Simulation summary

Crystal  Space group  Case  Functional  Substitutional energy [eV]
Pt$_3$In$_2$  P6$_3$/mmc, hexagonal  substitutional lutetium impurity at the indium site (site 1 of 3), 1 out of 16  HSE06 hybrid DFT  -1.69
NbVMnSe$_4$  P1, triclinic  substitutional chlorine impurity at the selenium site (next to 1 Mn, 1 Nb and 2 V), 1 out of 16  DFT (PBEsol)  -0.10